r²SCAN gives L10 GaMn a bulk modulus of 101 GPa.
r²SCAN gives Rh2HoGe2 (I4/mmm, #139) a bulk modulus of 149 GPa.
r²SCAN gives Al3Mn4V2 (P-3m1, #164) a bulk modulus of 103 GPa.
r²SCAN predicts that NiFe4 (I4/m, #87) has a bulk modulus of 185 GPa. As measured, Fe0.8Ni0.2 (alloy, ε (hcp), P63/mmc) has a bulk modulus of 171.8 GPa (high-pressure phase, extrapolated to zero pressure, diamond-anvil XRD).
r2SCAN+rVV10 predicts that SnCdCu2Te2S2 (Fmm2, #42) has a bulk modulus of 61 GPa.
r2SCAN+rVV10 gives Ru2Sc7Te2 (Imm2, #44) a bulk modulus of 83 GPa.
r2SCAN+U predicts that Ni4Li3SbO8 (P-1, #2) has a bulk modulus of 148 GPa.
r2SCAN+rVV10 predicts that Cd2Sn2Sb3As (C2) has a bulk modulus of 48 GPa.